(110)-oriented chalcopyrite zinc tin diarsenide surface, 8.3 Å film
functional: DFT-PBEsol
mean distance to the nearest neighbour: 2.480 Å
distance between the film's outermost nuclei: 6.774 Å
shortest distance between two atoms: 2.413 Å